DFT results

hydroxylated m-HfO2(-111) surface (OH coverage: 2.3 nm⁻² terminal, 2.3 nm⁻² bridging), band of the symmetric C-O stretch of O bonded to C and Hf (mixed with the C-C stretch of C bonded to C and two O; one mode per cell) at the reacting site after the step OH* + CF3COOH → O2CCF3* + H2O, 1.3 nm² per periodic cell
functional: rev-vdW-DF2
remark: not checked against measurements; the product may have lower forms
infrared intensity (per cell, field normal to the surface): 39 km/mol

a-In-Zn-O (cation ratio In:Zn = 1:5), O atom (neighbours Zn at 2.00 Å (which has 4 O), Zn at 2.00 Å (3 O), Zn at 2.14 Å (4 O), In at 2.22 Å (6 O); 3.25 Å from the defect) at an O vacancy (charge 0; the missing O was bonded to 4 Zn; nearest metals Zn at 1.6 Å, Zn at 1.8 Å, Zn at 1.8 Å, Zn at 2.2 Å and Zn at 2.7 Å)
functional: r²SCAN ΔSCF
remark: not checked against measurements; a learned potential made the glass; it may ionize in a larger cell
core-level O 1s binding-energy shift (relative to its element's mean in the defect-free film): -0.26 eV